We ran r2SCAN+U on tetragonal Y2NiSiO6 (No. 122) and found that its mean atomic volume is 12.0 A^3/atom.
We ran rev-vdW-DF2 on Ge2SeS (Pmc21) and found that its mean atomic volume is 22.2 A^3/atom.
When rhombohedral Y3RuSb4 (No. 166) is calculated with r2SCAN+rVV10, the mean atomic volume is 26.7 A^3/atom.
We ran DFT-r2SCAN on Y6CrGe (Amm2) and found that its mean atomic volume is 29.1 A^3/atom.